Simulation summary

With MACE-MPA-0 (machine-learned potential), we obtain for Ca2HfSnO6 in C2/m (remark: without LO-TO splitting) a highest phonon wavenumber at q = 0 (without LO–TO splitting) of 743 1/cm.

With HSE12s, we obtain for L21 GdCu2In (remark: without LO-TO splitting) a highest phonon wavenumber at q = 0 (without LO–TO splitting) of 156 1/cm.

With PBEsol, we obtain for rhombohedral ordered Cd0.25Zn0.75S in R3m (at 0.5 gigapascals) (remark: without LO-TO splitting) a highest phonon wavenumber at q = 0 (without LO–TO splitting) of 344 1/cm.

With r²SCAN, we obtain for orthorhombic Hf2PtAl3 in Cmmm (remark: without LO-TO splitting) a highest phonon wavenumber at q = 0 (without LO–TO splitting) of 321 1/cm.